rev-vdW-DF2 run on Ta2NbWSe8 [#25], biaxial ε∥ = +1.5%, (010) plane finished: DOS near EF (about ±0.4 eV) = 0.610 states/eV per atom, strain-induced change in total energy = 5.614 meV atom⁻¹, mean in-plane stress (negative in compression) = 2.811 GPa
HSE06 run on pyrite iridium(IV) sulfide finished: DOS near EF (about ±0.4 eV) = 0.577 states/eV per atom, Hill shear modulus = 98.83 GPa, E_Hill = 253.2 GPa, elastic stiffness coefficient c11 = 316.4 GPa, elastic stiffness coefficient c12 = 131.2 GPa, elastic stiffness coefficient c44 = 103.2 GPa